Calculated properties

According to ωB97M-V/C-PCM//B3LYP-D4, the aqueous cleavage of the Al-As bond of AlCl2(H2O)-AsH2 (a cluster model of AlAs) by H3PO4 (3 further explicit waters, etchant at 1 mol/L, a path on which the metal first binds the new group) (remark: this method missed its lab check; the metal has fewer neighbors than in many solids, so may react far more easily than its film; the metal may hold too few waters; ωB97M-V's barriers on metals are below measured ones) has a maximum Gibbs energy rise from the reactants or any minimum to a later transition state at 25 °C of 65.2 kJ mol⁻¹ and a decadic logarithm of the Eyring–Polanyi rate per bond in s⁻¹ at 25 °C with etchant at 1 mol dm⁻³ of 1.4.

According to transition-state theory on HSE06-D3(BJ)//r2SCAN+rVV10, the etch step CHF3(g) → CF2 (near the surface, with no covalent bond to it) + F (on 1 Al) + H (on 1 O) (CHF3 breaking its C-F bond) on clean amorphous Al$_{2}$O$_{3}$ surface (simulation box with 1.11 nm² in-plane area) (remark: not checked against measurements; one patch of a glass that a learned potential made; other bonds change too) has a log10 of the elementary-step rate per free surface site in s⁻¹ from the gas at p = 1 Torr and T = 25 °C of 0.3, a log10 of the elementary-step rate per free surface site in s⁻¹ from the gas at p = 1 Torr and T = 250 °C of 0.9, a log10 of the elementary-step rate per free surface site in s⁻¹ from the gas at p = 1 Torr and T = 600 °C of 1.6, a log10 of the rate constant in s⁻¹ for reaction from the adsorbed state at 25 °C of 3.5, a log10 of the rate constant in s⁻¹ for reaction from the adsorbed state at 250 °C of 7.5 and a log10 of the rate constant in s⁻¹ for reaction from the adsorbed state at 600 °C of 9.7.

At the r2SCAN ΔSCF level, an O atom (neighbours Ga at 1.87 Å (which has 4 O), Ga at 2.12 Å (5 O), In at 2.16 Å (4 O), In at 2.38 Å (5 O); 2.46 Å from the defect) at interstitial H (charge -1; as H on metal; nearest metals In at 1.9 Å, In at 2.0 Å, Ga at 2.7 Å, In at 3.2 Å and In at 3.2 Å) in non-crystalline In-Ga oxide of metal composition In:Ga = 3:1 (remark: not checked against measurements; a learned potential made the glass; usually not the lowest form at this charge; includes a lasting rearrangement of the glass; without the cell's charged background, about 0.2 eV higher per unit of positive charge) shows an oxygen 1s core-level binding energy minus its mean value in the film without defects of 0.22 eV.

At the rev-vdW-DF2 level, the band of the umbrella of CH3 bonded to N (2 modes per cell) at the reacting site before the step NMe2* + H* → HNMe2 (earlier: HNMe2 dissociates at a bond to H) on bare Rh(111) (1.0 nm² cell) (remark: not checked against measurements) shows an integrated IR absorption intensity per cell, polarised along the surface normal of 1.9 km/mol.

According to BEEF-vdW on rev-vdW-DF2 geometries, an ordered monolayer of the amine C10H6F17N (R-NH2 → RNH2*, R = 1H,1H,2H,2H-perfluorodecyl) on bare (111)-oriented silver surface (grafting density 3.47 molecules/nm², 1 per simulation cell) (remark: this kind of calculation missed its lab check; such changes were mostly too negative) has a WF shift vs. uncoated substrate of -1.05 eV.

At the r2SCAN ΔSCF on r2SCAN+rVV10 geometries level, a surface O atom (bonded to H and 2 Ti, and to Ti of the adsorbate; 1.2 Å below the adsorbate-free surface's top heavy atom) beside the adsorbed product of the step O-Ti(OEt)3* + H2O → O-Ti(OH)(OEt)2* + EtOH (earlier: Ti(OEt)4 monomer binds at O-H and loses OEt as EtOH) on hydroxylated anatase TiO$_{2}$ (001) facet with 4.7 singly coordinated OH groups per nm² (θ = 0.78 nm⁻²) (remark: its lab check passed, but had no case like this; the real surface's full reconstruction is left out; the product may have lower forms) shows an O 1s binding energy (referenced to the vacuum level of the adsorbate-free surface, calibrated to one measured line) of 536.98 eV, an O 1s BE shift from the substrate signal of 1.33 eV, an initial-state part of BE(O 1s) − BE(substrate O 1s) of 0.19 eV and a core-hole screening contribution to the O 1s BE shift relative to the substrate signal of 1.14 eV.

According to DD-r2SCAN, a S substitutional on O complexed with a Zr substitutional on Si in quartz (silicon dioxide) (space group P3$_{2}$21) (spin-polarized, total moment 0 μB at charge state 0 and 1 μB at charge state -1) has an acceptor ionization energy (0/−1) of 8.70 eV and a (0/−1) acceptor level below the conduction band of 1.88 eV.

According to r2SCAN+rVV10, Sb_5/InP(110) (clean surface) (lowest-energy 2D structure, lying flat) (remark: the flat form isn't level) has a shortest Sb-Sb internuclear distance in the cluster of 2.82 Å, a closest contact with a surface P atom of 2.52 Å, a net atomic charge summed over the cluster, Bader method of 0.24 e, a Hirshfeld-partitioned net spin moment on the supported cluster of 0.8 Bohr magnetons and an adhesion energy of the cluster to the support, without cluster relaxation energy (positive = attractive) of 6.17 eV.

At the HISS level, an O vacancy with 2 N in place of 2 O beside it near the interface of amorphous Al2O3 on β-Ga2O3(-201) (1.1 Å into the amorphous Al2O3 from interface 1) (remark: one site in one model; a metastable level in HSE06; the defect moves or rebonds away from this site; includes a wider rearrangement of the stack; the same calculation in HSE06 missed its lab check) shows a thermodynamic transition level ε(+1/0) relative to the β-Ga$_{2}$O$_{3}$ VBM of 3.90 eV.

At the ωB97M-V/SMD//B3LYP-D4 with no outer waters level, the [Hf(HPO$_{4}$)(H$_{2}$PO$_{4}$)(OH)$_{3}$(H$_{2}$O)]²⁻ dianion in the aqueous phase (distorted octahedral, singlet, ligand bound by 2 phosphoryl O, protonated at phosphoryl O ×3; ligand, in any protonation state: phosphate) shows a partial charge on Hf from IAO population analysis of 1.70 e, a H$_{2}$PO$_{4}$ ligand group charge from intrinsic atomic orbital analysis of -0.92 e, a HPO$_{4}$ ligand group charge from intrinsic atomic orbital analysis of -1.41 e, a ⟨q$_{IAO}$⟩ of the OH ligands of -0.48 e, a net charge on the water ligand from IAO population analysis of 0.08 e and a partial charge on the most positive H atom from intrinsic atomic orbital analysis of 0.422 e.

At the r2SCAN meta-GGA level, a Zn atom (bonded to 4 O; 2.90 Å from the defect) at an O vacancy (charge 0; the missing O was bonded to 1 In and 2 Ga; nearest metals Ga at 1.5 Å, Ga at 1.6 Å, In at 2.3 Å, Zn at 2.9 Å and Zn at 2.9 Å) in non-crystalline In–Ga–Zn oxide with [In]:[Ga]:[Zn] = 1:2:1 (remark: such values missed their lab check; a learned potential made the glass) shows a ⁶⁷Zn quadrupolar coupling constant C_Q of 14.1 MHz and a quadrupole asymmetry parameter η of 0.33.

At the r2SCAN on HSE06 geometries level, a Re substitutional on Ga in IGZO (space group P2/m) (Ga and Zn ordered in rows, charge +1, spin 3/2, about C1 symmetry, nucleus: Ga with 5 O at 1.85 to 2.21 Å, 3.5 Å from the atom with the most spin) shows a nuclear quadrupole coupling constant (NQCC) of gallium-69 of 12.8 MHz and a Voronoi spin population of the atom of 0.022 electrons.

At the ωB97M-V/C-PCM//B3LYP-D4 level, HF-mediated Ti–O bond scission in the TiO$_{2}$ model cluster Ti(OH)$_{3}$-OTi(OH)$_{3}$ in water (extra explicit waters: 6, etchant: 1 M, path: new group binds to the metal first) (remark: this method missed its lab check; includes the metal's uptake of water; the metal may hold too few waters; forms with a further bridge, which can be much lower, were left out) shows a G$_{rel}$ of the reactant complex (RC) at 25 °C, with the infinitely separated reactants set to zero of -33.0 kJ mol⁻¹, a relative Gibbs energy of TS1 (Ti-F formation, 25 °C, separated reactants taken as zero) of 5.2 kJ mol⁻¹, a G$_{rel}$ of the intermediate after coordination of a new non-water ligand to the metal and before bond cleavage (25 °C, reference: separated reactants) of -66.9 kJ mol⁻¹, a G$_{rel}$(TS2) at 25 °C (Ti–O bond rupture, isolated reactants = 0) of -9.4 kJ mol⁻¹ and a Gibbs free energy of the product complex relative to the separated reactants at 25 °C of -15.3 kJ mol⁻¹.

At the DD-r2SCAN level, a S substitutional on O complexed with a Ti substitutional on Hf in monoclinic hafnium dioxide (space group P2$_{1}$/c) (ground-state configuration in each charge state) (remark: not checked against measurements) shows a lowest principal value of the force dipole tensor at defect charge q = 0 (positive when it dilates the crystal) of 4.8 eV, a middle principal value of the elastic dipole tensor P$_{ij}$ at q = 0 (positive = expands the crystal) of 17.3 eV and a largest eigenvalue of the defect force-dipole tensor at charge 0 (positive when the defect expands the lattice) of 21.3 eV.

At the r2SCAN meta-GGA level, an O vacancy near the interface of HfO2 on GaN(0001) (1.9 Å into the amorphous HfO2 from interface 2, the N face, (000-1), of GaN against HfO2, at a site bonded to 2 Hf) (remark: one site in one model; the same calculation in HSE06 missed its lab check) shows an effective U for charge state 0 of 0.01 eV and an effective U for charge state -1 of 0.45 eV.

According to r2SCAN+rVV10//rev-vdW-DF2, the reaction Si2Cl6* → 2 SiCl3* on Ni-terminated δ-Ni2Si(100) (axes b < a < c) precovered with 13.4 Si per nm² (slab area 1.05 × 10⁻¹⁴ cm² per cell) (remark: the same calculation in rev-vdW-DF2 missed its lab check on clean surfaces' barriers; a lower path, on which other bonds change too, may exist; only an estimate, as no saddle converged; it binds differently on the clean surface; the clean surface's value is doubtful) has an E$_{TS}$(covered) − E$_{TS}$(clean), both relative to the gas phase of 1.24 eV.

At the r2SCAN-D4//ωB97X-D3(BJ) level, the gas-phase addition WOF4 + SiH3N(CH3)2 → W(N(CH3)2)(SiH3O)F4 (remark: not checked against measurements) shows a singlet TS enthalpy relative to isolated reactants (T = 298 K) of 9.0 kJ mol⁻¹.

At the r2SCAN meta-GGA level, Ba on Sn's site in Zn2SnO4 (space group P4122) (remark: this charge state isn't settled) shows a QTAIM charge of the Ba atom with the defect in the +4 charge state of 1.60 e.

At the HSE06 on r2SCAN geometries level, an O atom (bonded to 2 Ga and 1 Zn; 2.91 Å from the defect) at an O vacancy with one H 3.9 Å away (charge -1; as H on metal; the missing O was bonded to 2 Ga and 2 Zn; the metals nearest to the vacant site are Ga at 1.4 Å, Ga at 1.7 Å, Ga at 2.1 Å, Ga at 3.0 Å and Ga at 3.6 Å) in non-crystalline Ga-Zn oxide of metal composition Ga:Zn = 5:1 (remark: such values missed their lab check; a learned potential made the glass; metals trap two of the electrons) shows an electric quadrupole coupling constant C_Q of the O-17 nucleus of 4.27 MHz.

According to HSE06 ΔSCF on r2SCAN+rVV10 geometries, an Al atom (in C4H10AlO; bonded to O and C, and to 2 O of the surface) of the adsorbed product of the step AlMe2(OiPr) → AlMe(OiPr)* + Me* on clean wurtzite ZnO(10$\bar{1}$0) (θ = 0.75 nm⁻²) (remark: not checked against measurements; the product may have lower forms) has an Al 2p3/2 XPS chemical shift with respect to Al bound to O and 2 C in gas-phase dimethylaluminium isopropoxide of -0.58 eV.

At the HSE06 hybrid DFT level, a B substitutional on Se in rhombohedral bismuth triselenide (3a site, CN = 6 (Bi), d$_{avg}$ = 3.07 Å) (remark: a charge may not be stable; a further charge may be stable; this method missed its lab check) shows a lowest stable charge state of -3 e.

At the r2SCAN meta-GGA level, the 108 O atoms in amorphous Ga$_{2}$O$_{3}$ (pristine, quenched model 8) (remark: not checked against measurements; a learned potential made the glass) shows a standard deviation of per-atom O 1s binding-energy shifts in the initial-state approximation of 0.36 eV, a most negative initial-state O 1s XPS chemical shift from the mean binding energy of -1.10 eV and a highest initial-state O 1s core-level shift (CLS) with respect to the atoms' mean binding energy of 0.71 eV.

According to LAK on r2SCAN geometries, an In atom (with a share of the trapped electrons; neighbours O at 2.10, 2.38 and 2.54 Å; nearest metal Ga at 3.04 Å; 2.52 Å from the defect) at an O vacancy holding one H (charge -1; as H on metal; the missing O was bonded to 1 In and 3 Ga; nearest metals Ga at 1.7 Å, Ga at 1.9 Å, Ga at 2.2 Å, In at 2.5 Å and Ga at 3.4 Å) in amorphous In-Ga oxide (In:Ga = 1:2) (remark: such values missed their lab check, which had only other elements; a learned potential made the glass; it may ionize in a larger cell; metals trap two of the electrons, and in HSE06 such forms are almost never as stable as charge +1) has a nuclear quadrupole interaction constant C_Q(¹¹⁵In) of -398 MHz and a quadrupole asymmetry parameter η of 0.34.

According to RPBE//r2SCAN+rVV10, the removal of one surface atom as GaBr3(g) on GaN(10-10), with one NH2 on each top Ga and one H on each top N, after replacing 4.1 NH2 per nm² by Br (0.99 nm² cell) (remark: not checked against measurements; an upper bound) has a ΔE$_{removal}$ at the most favorable site found, with any ligands drawn from the surface of 6.28 eV.

At the HSE06 hybrid DFT level, hydrogen interstitial near the heterointerface of an amorphous La$_{2}$O$_{3}$ film on amorphous HfO$_{2}$ (distance to interface 1 = 0.7 Å, in a-La$_{2}$O$_{3}$, CN(O) = 1 at q = +1, CN(Hf) = 1 and CN(La) = 2 at q = -1) (remark: one site in one model) shows a total spin magnetic moment (q = 0) of 1 Bohr magnetons, a d$_{min}$ of the H atom (bond to Hf, q = 0) of 2.190 Å, a partial charge of the hydrogen atom from intrinsic atomic orbitals, charge state 0 of -0.04 e and a Hirshfeld spin moment of the O atom carrying the most spin, charge state 0 of 0.42 Bohr magnetons.

According to r2SCAN meta-GGA, one bromine atom introduced into the amorphous TiSi structure (averaged over cells, excluding ZPE) (remark: not checked against measurements; a site's energy may be too low, if the glass itself settled; a most stable site has a host atom moved to another place, and a lower one may have been missed; a saddle's energy may be too low, if the glass itself settled; an unconverged hop may be higher; the chain of hops may not join up in DFT; for H in metallic glasses such barriers are mostly above the measured ones; a learned potential made the glass) has an E$_{a}$,diff of 3.07 eV.

According to PBEsol on rescaled r2SCAN geometries, the Al-W pair (Al on Cu's site and W on Cu's site) in Cu (space group Fm-3m) (108-site supercell) (remark: not checked against measurements; may not be converged with the k-mesh; only an order of magnitude, with no vibrational entropy) has a log₁₀ K$_{eq}$ for the pairing reaction X + Y ⇌ XY at 100 °C (dilute limit, concentrations normalized per host atom) of 2.1 and a log₁₀ K$_{eq}$ for the pairing reaction X + Y ⇌ XY at 400 °C (dilute limit, concentrations normalized per host atom) of 1.9.

At the HSE06 hybrid DFT level, C-on-Si substitution near the SiO$_{2}$/4H-SiC interface in polar-face model 3 (SiC side of interface 2 between C-face 4H-SiC(000$\bar{1}$) and SiO$_{2}$, depth 3.8 Å, site with bonds to 4 C) (remark: one site in one model; shallow levels aren't counted) shows a charge state stable throughout the bandgap of 4H-SiC of 0.00 e.

At the r2SCAN with half a core hole level, an O atom (of a hydroxyl; neighbours Zn at 1.96 Å (which has 4 O), Zn at 2.01 Å (4 O), In at 2.28 Å (6 O); H at 0.981 Å; 0.98 Å from the defect) at interstitial H (charge +1; as a hydroxyl; nearest metals Zn at 2.5 Å, Zn at 2.5 Å, Ga at 2.5 Å, In at 2.7 Å and In at 3.2 Å) in non-crystalline In–Ga–Zn oxide with [In]:[Ga]:[Zn] = 2:1:2 (broadening of 1 eV, energy axis shifted so the ZnO peak matches experiment) (remark: not checked against measurements; a learned potential made the glass) shows a σ$_{peak}$ of the O K-edge absorption (single peak) of 1.52 Mb.

At the r2SCAN+rVV10 level, a single Cl adatom on bare Si(100), with buckled dimers (p(2×2)) (remark: not checked against measurements) shows an E$_{ads}$ (vs. isolated atom, negative = bound) of -4.054 eV.

At the r2SCAN ΔSCF level, a C substitutional on O complexed with a Sr substitutional on Zr in monoclinic zirconium oxide (space group P2$_{1}$/c) (charge -2, on the O site with 4 Zr at 2.15 to 2.27 Å, atom: O with 2 Zr at 1.96 to 2.07 Å and 1 Sr at 2.35 Å, 2.3 Å from the defect) (remark: such values missed their lab check) shows an O 1s XPS chemical shift vs. the equivalent site in the defect-free crystal of -0.92 eV, a ΔE$_{B}$(O 1s) relative to the perfect-crystal O site average of -1.14 eV, an initial-state component of the oxygen 1s XPS chemical shift, referenced to the same crystallographic site in the defect-free host of -0.94 eV and a ΔE$_{B}$(O 1s) due to final-state effects (vs. the same site in the pristine host) of 0.02 eV.

At the ωB97M-V/SMD//B3LYP-D4 level, the aqueous Ti(OH)$_{2}$F-OTi(OH)$_{3}$ + HF$_{2}$⁻ reaction (Ti–O cleavage, TiO$_{2}$ cluster model) (extra explicit waters: 3, etchant: 1 M, path: new group binds to the metal first) (remark: this method missed its lab check; the metal has fewer neighbors than in many solids, so may react far more easily than its film; the metal may hold too few waters; ωB97M-V's barriers on metals are below measured ones; forms with a further bridge, which can be much lower, were left out) shows a gas-phase ΔE$_{el}$ part of the activation Gibbs energy at 25 °C of 27.4 kJ mol⁻¹, a solvation contribution to the Gibbs free energy of activation (implicit solvent, 25 °C) of 17.0 kJ mol⁻¹, a ZPE contribution to ΔG‡ at 25 °C of 6.0 kJ mol⁻¹, a thermal enthalpy contribution to ΔG‡ at 25 °C of -3.8 kJ mol⁻¹ and a −TΔ‡S (25 °C) of 7.6 kJ mol⁻¹.